Si5C3Ge2 in Imm2, (001) biaxial strain, ε_∥ = +3%, ε_⊥ = 0 / DFT (r2SCAN) (remark: doubtful) / total energy per atom referenced to zero strain: 21.86 meV/atom
spinel ZnGa2O4 in Fd-3m, +2.4% axial strain in the [111] direction / GFN1-xTB (tight binding) / total energy per atom referenced to zero strain: 2.545 meV/atom / uniaxial stress (tension positive): 2.947 GPa
Hf3SnO8 (hafnium tin oxide) in Pmm2, +2% axial strain in the [100] direction / DFT (PBE) / total energy per atom referenced to zero strain: 2.323 meV/atom / uniaxial stress (tension positive): 3.334 GPa
YCl3 (yttrium chloride), 2D slab, isotropic in-plane strain of +1.5% / DFT (PBE) / total energy per atom referenced to zero strain: 1.338 meV/atom / average in-plane stress (tensile positive): 0.373 N/m
Sr2HfTiO6 (strontium hafnium titanium oxide) in P4/mmm, biaxial ε_∥ = -1.5%, (001) plane / DFT (PBEsol) / total energy per atom referenced to zero strain: 7.988 meV/atom / average in-plane normal stress (+ tensile, − compressive): -6.650 GPa
ordered MoS0.25Te1.75 in Pm, shear strain of +2.4% between the [100] and [001] directions / DFT-LDA / total energy per atom referenced to zero strain: 0.847 meV/atom / shear stress: 0.471 GPa
Co3NiSi8 in C2/m, +3% biaxial strain in the (100) plane / PET-OMat-S (machine-learned potential) / total energy per atom referenced to zero strain: 18.11 meV/atom / average in-plane normal stress (+ tensile, − compressive): 7.665 GPa
Ta4GeC3 in P-43m, +0.5% axial strain in the [001] direction / PET-OMAD-S (machine-learned potential) / total energy per atom referenced to zero strain: 0.171 meV/atom / uniaxial stress (tension positive): 0.704 GPa
ordered Zr0.2Ti0.8N in R-3m, biaxial ε_∥ = +1.6%, (10-10) plane / GFN1-xTB (tight binding) / total energy per atom referenced to zero strain: 6.582 meV/atom / average in-plane normal stress (+ tensile, − compressive): 6.428 GPa
CeFeCoGe2 (cerium iron cobalt germanide) in I-4m2, (001) biaxial strain, ε_∥ = +2%, ε_⊥ = 0 / PET-OMat-S (machine-learned potential) / total energy per atom referenced to zero strain: 10.63 meV/atom / average in-plane normal stress (+ tensile, − compressive): 4.846 GPa
ordered Sn0.5Ge0.5F4 in C2/m, -1% axial strain in the [010] direction / MACE-MPA-0+D3(BJ) (machine-learned potential) / total energy per atom referenced to zero strain: 1.040 meV/atom / uniaxial stress (tension positive): -2.442 GPa
HfWO5 (hafnium tungsten oxide) in Pmn2_1, -3.6% strain along [100], no Poisson relaxation / DFT (PBE) / total energy per atom referenced to zero strain: 20.20 meV/atom / uniaxial stress (tension positive): -12.33 GPa
LaCeNiO4 (lanthanum cerium nickel oxide) in I4mm, (001) biaxial strain, ε_∥ = +3%, ε_⊥ = 0 / PET-OMat-S (machine-learned potential) (remark: doubtful: it relaxed to a cell whose proportions differ from the given one's by over 8%) / total energy per atom referenced to zero strain: 20.14 meV/atom / average in-plane normal stress (+ tensile, − compressive): 7.416 GPa
InP (indium phosphide), biaxial ε_∥ = +1%, (001) plane / PET-OMat-S (machine-learned potential) / total energy per atom referenced to zero strain: 1.289 meV/atom / average in-plane normal stress (+ tensile, − compressive): 0.791 GPa
GeSi3O8 in P2/m, +1% uniaxial strain along [100] / rigid-ion Morse (force field) / total energy per atom referenced to zero strain: 0.947 meV/atom / uniaxial stress (tension positive): 3.510 GPa
Mn5FeGe2 (manganese iron germanide) in Amm2, shear strain of +3% between the [100] and [010] directions / PET-OMat-S (machine-learned potential) / total energy per atom referenced to zero strain: 0.987 meV/atom / shear stress: 0.900 GPa
wurtzite ZnO in P63mc, +3% biaxial strain in the (11-20) plane / PET-OMAD-S (machine-learned potential) / total energy per atom referenced to zero strain: 12.13 meV/atom / average in-plane normal stress (+ tensile, − compressive): 5.694 GPa
Ni-Ag-Sn compound Ni2AgSn in Fm-3m, biaxial ε_∥ = +3.6%, (110) plane / PET-OMat-S (machine-learned potential) / total energy per atom referenced to zero strain: 20.64 meV/atom / average in-plane normal stress (+ tensile, − compressive): 5.665 GPa
Co-Ni-Cu compound CoNi2Cu2 in R3m, (0001) biaxial strain, ε_∥ = -1.5%, ε_⊥ = 0 / EAM (force field) / total energy per atom referenced to zero strain: 6.625 meV/atom / average in-plane normal stress (+ tensile, − compressive): -6.586 GPa
In2Ga2NAs3 in Pm, +1% biaxial strain in the (100) plane, other dimensions held / DFT (PBE) / total energy per atom referenced to zero strain: 2.036 meV/atom / average in-plane normal stress (+ tensile, − compressive): 1.398 GPa
Ir2PtNiSi4 (iridium platinum nickel silicide) in Pm, biaxial ε_∥ = -3%, (100) plane / SevenNet-0 (machine-learned potential) / total energy per atom referenced to zero strain: 18.81 meV/atom / average in-plane normal stress (+ tensile, − compressive): -6.814 GPa
MoTe2 (molybdenum telluride), 2D slab, in-plane uniaxial ε = +3%, ⊥ shortest lattice translation / SevenNet-l3i5 (machine-learned potential) / total energy per atom referenced to zero strain: 4.191 meV/atom / uniaxial stress (tension positive): 1.231 N/m
ordered Mg0.5Zn0.5O in Pmn2_1, biaxial ε_∥ = +1.6%, (001) plane / AM05 / total energy per atom referenced to zero strain: 2.875 meV/atom / average in-plane normal stress (+ tensile, − compressive): 2.337 GPa
ZrSiC2 in P6_3mc, (0001) biaxial strain, ε_∥ = +3%, ε_⊥ = 0 / DFT (PBEsol) / total energy per atom referenced to zero strain: 25.65 meV/atom / average in-plane normal stress (+ tensile, − compressive): 9.861 GPa
Sn3PtS8 (tin platinum sulfide) in R-3m, biaxial ε_∥ = +0.8%, (0001) plane / DFT (PBE) / total energy per atom referenced to zero strain: 0.627 meV/atom / average in-plane normal stress (+ tensile, − compressive): 0.662 GPa
TiSi2O6 in C2, (001) biaxial strain, ε_∥ = +1.6%, ε_⊥ = 0 / DFT (PBEsol) / total energy per atom referenced to zero strain: 0.893 meV/atom / average in-plane normal stress (+ tensile, − compressive): 1.023 GPa
PbS2 (lead sulfide) in I4/mcm, biaxial ε_∥ = -1%, (100) plane / DFT (r2SCAN) / total energy per atom referenced to zero strain: 1.052 meV/atom / average in-plane normal stress (+ tensile, − compressive): -0.684 GPa
ordered PbSe0.6Te0.4 in C2/m, biaxial ε_∥ = -0.8%, (0001) plane / GFN1-xTB (tight binding) / total energy per atom referenced to zero strain: 0.955 meV/atom / average in-plane normal stress (+ tensile, − compressive): -0.676 GPa
HfTi2VO8 (hafnium titanium vanadium oxide) in Pmmm, +2% axial strain in the [001] direction / MACE-MPA-0 (machine-learned potential) / total energy per atom referenced to zero strain: 4.732 meV/atom / uniaxial stress (tension positive): 6.652 GPa
Ta2NbN3 (tantalum niobium nitride) in P-6m2, +1.6% strain along [1-100], no Poisson relaxation / MACE-MPA-0 (machine-learned potential) / total energy per atom referenced to zero strain: 5.797 meV/atom / uniaxial stress (tension positive): 10.61 GPa
Pb2HfTiO6 (lead hafnium titanium oxide) in P4mm, -1% axial strain in the [001] direction / DFT (PBEsol) / total energy per atom referenced to zero strain: 0.562 meV/atom / uniaxial stress (tension positive): -1.177 GPa
hexagonal diamond Si in P63/mmc, +3.6% biaxial strain in the (0001) plane, other dimensions held / DFT (r2SCAN) / total energy per atom referenced to zero strain: 37.87 meV/atom / average in-plane normal stress (+ tensile, − compressive): 7.732 GPa